{"formula": "hydrogen interstitial close to the amorphous Al2O3/amorphous InGaZn4O7 interface", "case": "depth of 3.9 Å in amorphous InGaZn4O7 from interface 2, 1 O neighbor(s) in charge state +1, 1 In and 1 Zn neighbor(s) in charge state -1", "xc": "HSE", "remark": "one site in one model; one charge is only metastable; the glass itself may hold the carrier; includes a wider rearrangement of the stack; its depth differs with its charge; this method missed its lab check", "(+1/-1) charge transition level above the VBM of amorphous InGaZn4O7 [eV]": 3.03, "energy from the +1/-1 transition level up to the amorphous InGaZn4O7 CBM [eV]": -0.56, "(+1/-1) charge transition level above the VBM of amorphous Al2O3 [eV]": 3.25, "energy from the +1/-1 transition level up to the amorphous Al2O3 CBM [eV]": 2.19}